Simulation summary

In (I4/mmm), body-centred tetragonal structure, in tension along [110], other stresses relaxed; DFT-r2SCAN (remark: this method missed its lab check; in r2SCAN the structure is unstable, or nearly so, even before it's strained; so low a stress is rough, and there may be a later peak; the functionals may not fail in the same way; earlier instabilities weren't tested; the crystal gives way abruptly); ideal tensile strength (ITS, first local maximum in true stress): 0.24 GPa
Te substituting for Cu at the Σ5 (310)[001] symmetric tilt grain boundary in fcc Cu, one Te atom per 0.20 nm² of boundary, pulled along its normal at 0 K with the lateral lattice held, 40-site bicrystal 3.6 Å across at its narrowest with boundaries 12 Å apart; DFT-r2SCAN (remark: not checked against measurements; usually a few % past an instability); ideal tensile strength (ITS, max. normal stress): 10.2 GPa
CW (P-6m2), WC-type structure, in tension along [2-1-10], other stresses relaxed; RPBE (remark: the same calculation in r2SCAN missed its lab check); ideal tensile strength (ITS, first local maximum in true stress): 62.1 GPa
GeTe (R3m), polar rhombohedral structure, in tension along [0001], other stresses relaxed; DFT-r2SCAN (remark: this method missed its lab check; the functionals may not fail in the same way); ideal tensile strength (ITS, first local maximum in true stress): 1.23 GPa; ideal strength to Young's modulus ratio: 0.049
AlN (P6_3mc), wurtzite structure, under a constant hydrostatic pressure of 4 GPa, in tension along [0001], other stresses relaxed, stress and strain counted from the hydrostatic state; DFT-PBEsol (remark: not checked against measurements); ideal tensile strength (ITS, first local maximum in true stress): 46.2 GPa; engineering tensile strain at peak stress: 17.5 %
Mo (Im-3m), in tension along [211], other stresses relaxed; RPBE (remark: the same calculation in r2SCAN missed its lab check); ideal tensile strength (ITS, first local maximum in true stress): 25.5 GPa
LiNbO3 (R3c), LiNbO3-type structure, in tension along [10-1-1], other stresses relaxed; DFT-r2SCAN (remark: this method missed its lab check); ideal tensile strength (ITS, first local maximum in true stress): 7.79 GPa; ideal strength to Young's modulus ratio: 0.049
Bi substituting for Al at the Σ7 (321)[-111] symmetric tilt grain boundary in fcc Al, one Bi atom per 0.30 nm² of boundary, pulled along its normal at 0 K with the lateral lattice held, 52-site bicrystal 4.9 Å across at its narrowest with boundaries 14 Å apart; RPBE (remark: not checked against measurements; a rearranged structure's, as it gave way in part first, so it may depend much on the loading steps; usually a few % past an instability); ideal tensile strength (ITS, max. normal stress): 6.1 GPa
CaF2 (Fm-3m), fluorite-type structure, in tension along [100], other stresses relaxed; RPBE (remark: the same calculation in r2SCAN missed its lab check; in r2SCAN an instability sets in before the peak); ideal tensile strength (ITS, first local maximum in true stress): 32.0 GPa
Ge (Fd-3m), periodically ordered alloy containing 1 Sn_Ge per 8 Ge lattice sites, neutral Ge7Sn cell of symmetry P-43m, in tension along [111], other stresses relaxed; RPBE (remark: not checked against measurements; earlier instabilities weren't tested); ideal tensile strength (ITS, first local maximum in true stress): 9.69 GPa; engineering tensile strain at peak stress: 16.2 %; ideal tensile strength change (σ_alloy − σ_host)/σ_host: -10.9 %
TaN (P-6m2), WC-type structure, in tension along [0001], other stresses relaxed; RPBE (remark: the same calculation in r2SCAN missed its lab check; in r2SCAN an instability sets in before the peak); ideal tensile strength (ITS, first local maximum in true stress): 104.8 GPa
GaAs (F-43m), ordered alloy with C on 1 of 8 Ga sites, neutral Ga7CAs8 cell of symmetry F-43m, in tension along [111], other stresses relaxed; RPBE (remark: not checked against measurements; the functionals may not fail in the same way; earlier instabilities weren't tested; the crystal gives way abruptly); ideal tensile strength (ITS, first local maximum in true stress): 4.63 GPa; engineering tensile strain at peak stress: 8.1 %
Si2Ti (Fddd), C54 structure, axes b < a < c, in tension along [010], other stresses relaxed; DFT-PBEsol (remark: the same calculation in r2SCAN missed its lab check); ideal tensile strength (ITS, first local maximum in true stress): 29.0 GPa
NiSi (Pnma), MnP-type structure, axes b < a < c, in tension along [011], other stresses relaxed; DFT-PBEsol (remark: the same calculation in r2SCAN missed its lab check; the functionals may not fail in the same way; not well converged with the k-mesh, so an early peak may not be real); ideal tensile strength (ITS, first local maximum in true stress): 9.91 GPa
W (Im-3m), in tension along [111], other stresses relaxed; DFT-r2SCAN (remark: this method missed its lab check); ideal tensile strength (ITS, first local maximum in true stress): 42.9 GPa; ideal strength to Young's modulus ratio: 0.105
Si (Fd-3m), under a constant hydrostatic tension of 2 GPa, in tension along [100], other stresses relaxed, stress and strain counted from the hydrostatic state; RPBE (remark: not checked against measurements); ideal tensile strength (ITS, first local maximum in true stress): 24.2 GPa; engineering tensile strain at peak stress: 27.5 %
BN (F-43m), in tension along [111], other stresses relaxed; RPBE (remark: the same calculation in r2SCAN missed its lab check); ideal tensile strength (ITS, first local maximum in true stress): 52.1 GPa
Al2Pt (Fm-3m), fluorite-type structure, in tension along [110], other stresses relaxed; DFT-r2SCAN (remark: this method missed its lab check; in r2SCAN an instability sets in before the peak; the crystal gives way abruptly); ideal tensile strength (ITS, first local maximum in true stress): 25.3 GPa
Au (Fm-3m), in tension along [110], other stresses relaxed; DFT-PBEsol (remark: the same calculation in r2SCAN missed its lab check; so low a stress is rough, and there may be a later peak); ideal tensile strength (ITS, first local maximum in true stress): 1.36 GPa
Al2O3 (R-3c), corundum-type structure, in tension along [2-1-10], other stresses relaxed; RPBE (remark: the same calculation in r2SCAN missed its lab check; in r2SCAN an instability sets in before the peak); ideal tensile strength (ITS, first local maximum in true stress): 32.7 GPa
Ir (Fm-3m), under a constant hydrostatic pressure of 4 GPa, in tension along [111], other stresses relaxed, stress and strain counted from the hydrostatic state; DFT-r2SCAN (remark: not checked against measurements; in r2SCAN an instability sets in before the peak); ideal tensile strength (ITS, first local maximum in true stress): 53.6 GPa; engineering tensile strain at peak stress: 17.5 %
InP (F-43m), under a constant hydrostatic pressure of 8 GPa, in tension along [100], other stresses relaxed, stress and strain counted from the hydrostatic state; HSE06 on r2SCAN geometries (remark: not checked against measurements; in r2SCAN an instability sets in before the peak); tensile σ_ideal (estimated at r2SCAN ε_peak): 24.7 GPa
Al3Sc (Pm-3m), L12 structure, in tension along [100], other stresses relaxed; RPBE (remark: the same calculation in r2SCAN missed its lab check; in r2SCAN an instability sets in before the peak); ideal tensile strength (ITS, first local maximum in true stress): 16.2 GPa
Al3Pd2 (P-3m1), D513 structure, in tension along [0001], other stresses relaxed; DFT-r2SCAN (remark: this method missed its lab check); ideal tensile strength (ITS, first local maximum in true stress): 16.9 GPa; ideal strength to Young's modulus ratio: 0.069
GaN (P6_3mc), wurtzite structure, in tension along [0001], other stresses relaxed; DFT-r2SCAN (remark: this method missed its lab check); ideal tensile strength (ITS, first local maximum in true stress): 34.6 GPa; ideal strength to Young's modulus ratio: 0.096
Co (P6_3/mmc), under a constant hydrostatic pressure of 4 GPa, in tension along [2-1-10], other stresses relaxed, stress and strain counted from the hydrostatic state; RPBE (remark: not checked against measurements; the functionals may not fail in the same way); ideal tensile strength (ITS, first local maximum in true stress): 9.83 GPa; engineering tensile strain at peak stress: 7.0 %
AlRu (Pm-3m), under a constant hydrostatic pressure of 8 GPa, in tension along [100], other stresses relaxed, stress and strain counted from the hydrostatic state; DFT-PBEsol (remark: not checked against measurements); ideal tensile strength (ITS, first local maximum in true stress): 26.1 GPa; engineering tensile strain at peak stress: 15 %
Ga2O3 (C2/m), β-gallia-type structure, axes b < c < a, β = 104°, in tension along [100], other stresses relaxed; RPBE (remark: the same calculation in r2SCAN missed its lab check); ideal tensile strength (ITS, first local maximum in true stress): 6.92 GPa
CoSi2 (Fm-3m), fluorite-type structure, under a constant hydrostatic tension of 2 GPa, in tension along [111], other stresses relaxed, stress and strain counted from the hydrostatic state; DFT-PBEsol (remark: not checked against measurements; in r2SCAN an instability sets in before the peak); ideal tensile strength (ITS, first local maximum in true stress): 32.9 GPa; engineering tensile strain at peak stress: 30 %
Ru (P6_3/mmc), under a constant hydrostatic pressure of 8 GPa, in tension along [2-1-10], other stresses relaxed, stress and strain counted from the hydrostatic state; DFT-r2SCAN (remark: not checked against measurements); ideal tensile strength (ITS, first local maximum in true stress): 33.8 GPa; engineering tensile strain at peak stress: 12.5 %
MoSi2 (I4/mmm), C11b structure, under a constant hydrostatic pressure of 4 GPa, in tension along [001], other stresses relaxed, stress and strain counted from the hydrostatic state; DFT-PBEsol (remark: not checked against measurements; in r2SCAN an instability sets in before the peak); ideal tensile strength (ITS, first local maximum in true stress): 39.6 GPa; engineering tensile strain at peak stress: 20 %
C (Fd-3m), periodically ordered alloy containing 1 Sn_C per 16 C lattice sites, neutral C15Sn cell of symmetry F-43m, in tension along [111], other stresses relaxed; DFT-PBEsol (remark: not checked against measurements; earlier instabilities weren't tested); ideal tensile strength (ITS, first local maximum in true stress): 18.5 GPa; engineering tensile strain at peak stress: 5.5 %